RPBE//rev-vdW-DF2 gives Al(C2H5)I(a) → AlI(a) + C2H5(a), Al3Sc(111), Al/Sc termination (remark: this method puts whole depositions too far uphill) a reaction energy (each species adsorbed separately) of 0.37 eV.
rev-vdW-DF2 gives HCO* dissociation to CH* + O* at the (0001) surface of ruthenium (remark: not checked against measurements) a reaction energy (each species adsorbed separately) of -1.34 eV.
rev-vdW-DF2 on r2SCAN+rVV10 geometries gives the reaction Si-O + HF → Si-F + H-O of one molecule with one Si-O bond in OSG (SiCOH) with one methyl group per three Si atoms (modeled as Si30C10O55H30) (averaged over 3 representative bonds) (remark: the same calculation in r2SCAN+rVV10 missed its lab check on reaction energies; the glass is a bond-switching model) a reaction energy (from the free gas and the empty glass, negative if favourable) of 0.07 eV.
r2SCAN+rVV10//rev-vdW-DF2 gives the reaction Sc(CH3NC(CH3)NCH2)(Me-amd)* → Sc(Me-amd)* + CH3NC(CH3)NCH2* on Sc/Si-terminated ScSi(010) (axes c < a < b) (Me-amd: N,N'-dimethylacetamidinate) (remark: this method puts whole depositions too far uphill; the program warned about an electronic state) a reaction energy (each species adsorbed separately) of 1.64 eV.
optB88-vdW//rev-vdW-DF2 predicts that the reaction HfI* → Hf* + I* on Si-terminated HfSi(210) (axes b < c < a) (remark: this method puts whole depositions too far uphill) has a reaction energy (each species adsorbed separately) of 0.95 eV.
RPBE//rev-vdW-DF2 gives the reaction Al(CH3CH(CH2)CH3)2(dmap)* → Al(CH3CH(CH2)CH3)(dmap)* + CH3CH(CH2)CH3* on Al/Ni-terminated NiAl(110) (dmap: 1-dimethylamino-2-propoxide) (remark: this method puts whole depositions too far uphill) a reaction energy (each species adsorbed separately) of -0.20 eV.
r2SCAN+rVV10//rev-vdW-DF2 gives SiH3F* dissociation to SiH3* + F* at the (110) surface of tungsten (remark: not checked against measurements) a reaction energy (each species adsorbed separately) of 0.36 eV.
rev-vdW-DF2 predicts that decomposition of adsorbed CCCHCHCC to adsorbed CHCHCC and adsorbed C2 on the Mo(321) surface (remark: not checked against measurements) has a reaction energy (each species adsorbed separately) of -0.43 eV.
r2SCAN+rVV10 predicts that the reaction C=C + HF → C(F)-CH of one molecule with one C=C bond in C96H54 model of a-C:H at 36 at% H (averaged over 3 representative bonds) (remark: this method missed its lab check on reaction energies; the glass is a bond-switching model) has a reaction energy (from the free gas and the empty glass, negative if favourable) of 0.10 eV.
rev-vdW-DF2 gives the surface reaction AlFI* → AlF* + I* on the Al-terminated γ-TiAl(110) surface (remark: this method puts whole depositions too far uphill) a reaction energy (each species adsorbed separately) of 0.27 eV.
rev-vdW-DF2 predicts that scission of CH2CH* into C2H2* and H* on the (100) face of the δ phase of Ni2Si terminated by Ni (axes b < a < c) (remark: not checked against measurements) has a reaction energy (each species adsorbed separately) of 0.38 eV.
rev-vdW-DF2 predicts that the reaction CNH* → NH* + C* on Ni/Si-terminated NiSi(010) (axes b < a < c) (remark: not checked against measurements) has a reaction energy (each species adsorbed separately) of -0.77 eV.